Computed values

PET-OMat-S (machine-learned potential) gives alpha-manganese monosulfide (remark: not the ground state) a bulk modulus of 62 GPa. In the lab, it shows a bulk modulus of 81 GPa (alabandite, XRD under pressure).

DFT-PBEsol predicts that BaPb2P2 (P-3m1) has a bulk modulus of 33 GPa.

EAM (force field) gives FePt2Ni (P2/m) a bulk modulus of 208 GPa.

PET-OMAD-S+D3(BJ) (machine-learned potential) gives MgCdZn2Se4 (Pm) a bulk modulus of 58 GPa.